Simulation summary

HSE predicts that the (010) surface plane of Ga₂AlAs₃ (Cc, monoclinic) (thickness t = 10.4 Å) has an E_vac − E_VBM of 5.48 eV.

SCAN+rVV10 gives the (100) surface plane of Sn₃O₄ (Pbam, orthorhombic) (thickness t = 18.2 Å) an E_vac − E_VBM of 5.43 eV.

HSE gives the (010) surface plane of KTlO (C2/m, monoclinic) (thickness t = 5.4 Å) an E_vac − E_VBM of 3.58 eV.

HSE gives the (001) surface plane of CsTl₂NbTe₄ (I4̄2m, tetragonal) (thickness t = 13.5 Å) an E_vac − E_VBM of 5.78 eV.

DFT-LDA predicts that the (100) surface plane of Ba₂CdSb₂ (Cmc2₁, orthorhombic) (thickness t = 4.9 Å) has an E_vac − E_VBM of 2.90 eV.

optB88-vdW predicts that the (010) surface of Cd4HgSeTe4 (Imm2) (11.4 Å film) has an E_vac − E_VBM of 5.32 eV.

DFT-LDA predicts that a nanosheet of AlB₂N₃ (P6₃/mcm, hexagonal) (2 monolayers) has an E_vac − E_VBM of 5.65 eV.

GAM gives the (100) surface plane of KCuO₂ (Cmcm, orthorhombic) (thickness t = 8.9 Å) an E_vac − E_VBM of 3.55 eV.